Calculated properties

| crystal | space group | case | functional | remark | result |
|---|---|---|---|---|---|
| monoclinic Zn2Cd2S3Se | P2 | antimony at the selenium position (Sb_{Se}), substituted fraction x = 1/4 | r²SCAN+D3(BJ)-ATM | - | cell spin magnetic moment 1 Bohr magnetons; max. atomic spin moment m_s 0.257 Bohr magnetons |
| Nb2BGe | P63/mmc | - | WC | doubtful | N(E) within ~0.4 eV of E_F 0.471 states/eV per atom |